Calculated properties

magnesium cadmium zinc sulfide MgCd2Zn3S6 (P3m1, No. 156), +2% equibiaxial strain in (11-20) | HSE06 | me*: 0.20 m₀
CO2 (P4_2/mnm, No. 136) | SevenNet-l3i5+D3(BJ) (machine-learned potential) | relative energy vs. the Pa-3 polymorph: 5.09 meV atom⁻¹
Ti2Ta2Se7Te (Pm, No. 6) | r²SCAN+D3(BJ) | volume per atom: 22.7 A^3/atom
strontium iridium indium germanide Sr2Ir4InGe3 (P-4m2, No. 115) | PET-OMat-S (machine-learned potential) | Voigt–Reuss–Hill shear modulus: 40.97 GPa | VRH-averaged elastic modulus E: 109.8 GPa | c11: 156.3 GPa | c12: 85.60 GPa | c13: 94.66 GPa | c33: 164.3 GPa
W2VS5Te (P3m1, No. 156), at the lattice parameters of W2ZrS5Te | rVV10 | c13: 5.58 GPa | c33: 33.40 GPa | c44: 11.24 GPa | maximum site-projected spin moment: 0.825 μ_B | Poisson's ratio νH in the Hill approximation: 0.199
yttrium scandium gallium carbide YSc2GaC (P4/mmm, No. 123) | HSE06 | volume per atom: 19.5 A^3/atom
Ir6GaAl5 (Cmmm) | PBEsol | lowest optical phonon frequency at Γ (imaginary shown as negative): 102.1 cm⁻¹
lutetium zirconium sulfide Lu2Zr2S7 (Fd-3m, No. 227), at the lattice parameters of La2Zr2S7 | PBEsol | B0: 61 GPa
lanthanum manganese copper silicide La2MnCuSi4 (Amm2, No. 38) | LDA | density of states within about 0.2 eV of the Fermi energy: 0.713 states/eV per atom | spin polarization near the Fermi level: -39.84 % | maximum site-projected spin moment: 1.694 μ_B
zinc copper sulfide Zn3CuS4 (P-43m, No. 215) | HSEsol | density of states within about 0.2 eV of the Fermi energy: 0.443 states/eV per atom
Sc4PbAsTe2 (P2/m, No. 10) | HSE06 | formation enthalpy: -1.20 eV per atom
V-Mn-Pd compound V2MnPd9 (P4/mmm, No. 123) | r2SCAN | formation enthalpy: -0.32 eV per atom
lutetium indium sulfide LuInS3 (Cmc2_1, No. 36) | HSE06+D3(BJ) | energy at which optical absorption first reaches 10 per micrometre: 3.950 eV | R at 589 nm: 17.81 % | refractive index at a wavelength of 589 nm: 2.461 | Im(ñ) at 589 nm: 0.000 | refractive index at a wavelength of 193 nm: 2.325 | Im(ñ) at 193 nm: 1.473
C4H4GaI3N2 (P-1) | r²SCAN+D3(BJ) | calculated energy gap: 2.51 eV
MoMnCoZn (F-43m) | PBEsol | theoretical density: 9.431 g cm⁻³ | average nearest-neighbor distance: 2.506 Å | length of lattice vector a: 5.787 Å | Co-site bond length averaged over the 8 nearest neighbours: 2.506 Å
Hf2Zn3Al3 (Pmmm) | PET-MAD-S 1.6 (machine-learned potential) | Voigt–Reuss–Hill shear modulus: 71.64 GPa | VRH-averaged elastic modulus E: 173.0 GPa | Poisson's ratio νH in the Hill approximation: 0.208 | longitudinal sound velocity vl (polycrystalline): 4.884 km s⁻¹ | polycrystalline shear wave velocity: 2.966 km s⁻¹ | θD from elastic constants: 385.9 K
SrCuSe2 (Cmcm), -1.2% biaxial strain in the (001) plane | PBEsol | calculated energy gap: 0.00 eV
HfSTe (Aem2, No. 39) | BEEF-vdW (remark: doubtful: it includes the strain energy of another functional's geometry) | formation enthalpy: -1.20 eV per atom
barium calcium zinc selenide BaCaZnSe3 (P1, No. 1), P1 chemical order, 67% hetero-pairs | HSE06 (remark: doubtful: it includes the strain energy of another functional's geometry) | ΔE relative to the Cmcm configuration: 88.48 meV atom⁻¹
GaBAs2 (R3m) | r2SCAN | Voigt–Reuss–Hill shear modulus: 67.29 GPa | VRH-averaged elastic modulus E: 163.1 GPa | c11: 182.3 GPa | c12: 44.19 GPa | c13: 40.94 GPa
P (R-3m, No. 166), pressure: 6 GPa | SCAN+rVV10 | calculated energy gap: 0.39 eV [experiment: P (bulk phosphorene (black phosphorus)) at ambient pressure: band gap 0.3 eV (298 K, bulk)]
AlAsO4 (C2221), -1% biaxial strain in the (001) plane | GLLB-SC | hole effective mass (harmonic mean over directions): 3.166 m₀
Fe-Co-Pd-Ni compound Fe4CoPd2Ni (I4/mmm, No. 139), +2.4% equibiaxial strain in (001) | PBEsol | density of states within about 0.2 eV of the Fermi energy: 0.817 states/eV per atom | spin polarization near the Fermi level: -62.90 % | maximum site-projected spin moment: 2.764 μ_B | magneto-crystalline anisotropy energy per atom (positive values indicate an easy axis): -0.003 meV atom⁻¹ | Ku: -0.035 MJ/m³ | orbital moment m_orb of the most strongly magnetic element: 0.059 μ_B
Cs2K3AuO2Te (P-4m2, No. 115) | PBEsol | lowest optical phonon frequency at Γ (imaginary shown as negative): 23.59 cm⁻¹ | mean clamped-ion dielectric constant: 3.594 | long-wavelength index of refraction (isotropic average): 1.896